Computed values

Within PET-OMAD-S (machine-learned potential), the (11-20) surface of Cs2Y2S3Te (P3m1) (8.3 Å film) is found to have a surface energy of 0.45 J/m².